Simulation summary

Task: estimate the r²SCAN result for AgIrPt$_4$Al$_8$ (space group P2/m).
Answer: average of the 14 shortest interatomic distances from the Ag site 2.825 Å